Simulation summary

| Compound | Space group | System | Functional | Remark | Result |
|---|---|---|---|---|---|
| KNaPbN2 (potassium sodium lead nitride) | P-4m2 | +1.5% axial strain in the [110] direction | DFT (PBEsol) | doubtful | density of states within about 0.2 eV of the Fermi level 0.171 states/eV per atom |
| hcp titanium | - | biaxial ε∥ = +0.8%, (0001) plane | DFT (PBEsol) | - | density of states within about 0.2 eV of the Fermi level 1.064 states/eV per atom; energy relative to the unstrained cell 0.864 meV/atom; mean in-plane stress, positive in tension 1.635 GPa |